the cubic YPt3(100)/InSe(0001) (P63/mmc) interface was studied in r2SCAN+rVV10, where its smallest cross-interface atomic separation equals 2.43 Å and its interface dipole Δ equals -1.00 eV.
Within r2SCAN+rVV10, R-3c LaCuO3(01-12) on P4/nmm WO3(001) is found to have a smallest cross-interface atomic separation of 2.58 Å and an interface dipole Δ of -2.91 eV.
Within r2SCAN+rVV10, the orthorhombic FeAl3Si2(001)/antiferroelectric PbZrO3(001) interface is found to have a smallest cross-interface atomic separation of 1.80 Å and an interface dipole Δ of 2.45 eV.
Fm-3m Al(111) on I4/mmm Ba2HfS4(001) was studied in r2SCAN+rVV10, where its smallest cross-interface atomic separation equals 2.36 Å and its interface dipole Δ equals 1.35 eV.
Within r2SCAN+rVV10, the β-DyH2(111)/cubic Si(110) interface is found to have a smallest cross-interface atomic separation of 2.72 Å and an interface dipole Δ of -2.24 eV.
Within r2SCAN+rVV10, the fcc Co(100)/cubic AlP(100) interface is found to have a smallest cross-interface atomic separation of 2.24 Å and an interface dipole Δ of -1.92 eV.
Pm-3m SmRh(110) on Ama2 Sr2SnS4(010) was studied in r2SCAN+rVV10, where its smallest cross-interface atomic separation equals 2.29 Å and its interface dipole Δ equals 1.21 eV.
Within r2SCAN+rVV10, Fm-3m TbAs(100) on P63/mmc LiNbO2(0001) is found to have a smallest cross-interface atomic separation of 2.53 Å and an interface dipole Δ of 2.41 eV.